DFT results

PdNi3 (I4/mmm)
functional: r²SCAN
density: 9.989 g/cm³
average distance from each atom to its closest neighbor: 2.546 angstrom
a: 3.610 angstrom
lattice parameter c: 14.41 angstrom
⟨dNN⟩ (Pd site, 12-fold coordination): 2.551 angstrom